Simulation summary

AuLaS$_2$ (R$\bar{3}$m) | r2SCAN meta-GGA | V/N: 31.1 Å³ per atom
RhHfSi$_2$ (Pmn2$_1$), in the unit cell of HfNiSi$_2$ | r²SCAN+rVV10 | density of electronic states g(E) within roughly 0.2 eV on either side of the Fermi level: 0.329 states/eV per atom
SrAu2GeS2Se2 (C2) | TM | V/N: 25.0 Å³ per atom
KHBr2 (R-3m) | r²SCAN+D3(BJ) | lowest zone-centre optic mode frequency (negative when imaginary): 57.29 cm-1 | direction-averaged optical dielectric constant: 2.324 | long-wavelength refractive index n$_∞$ averaged over polarisation directions: 1.524 | birefringence Δn (n$_e$ − n$_o$): 0.257
AuBa$_2$As (Fm$\bar{3}$m) | RPA@r²SCAN | formation energy from the elements: -1.10 eV/atom
MgY3O (Pm-3m) | MACE-MPA-0 (machine-learned potential) (remark: without LO-TO splitting) | ω$_{max}$(Γ): 328 cm-1
Ga$_2$Se$_2$Te (R$\bar{3}$m) | r²SCAN+rVV10 | formation energy from the elements: -0.41 eV/atom
ZnPdCuMg (F$\bar{4}$3m) | WC | calculated band gap E$_g$: 0.00 eV
NiRh$_2$YB (P4/mmm), uniaxial strain ∥ [100]: -2% | PET-MAD-S 1.6 (machine-learned potential) (remark: without LO-TO splitting) | ω$_{max}$(Γ): 560 cm-1
Sc$_2$SbTe (R$\bar{3}$m) | PET-OMat-S (machine-learned potential) | lowest zone-centre optic mode frequency (negative when imaginary): 110.3 cm-1
Zn$_4$MgS$_3$Te$_2$ (Cm) | SevenNet-0 (machine-learned potential) | bulk elastic modulus: 52 GPa
ThK$_2$Br$_6$ (P$\bar{3}$1m) | r²SCAN+D3(BJ) | V/N: 39.8 Å³ per atom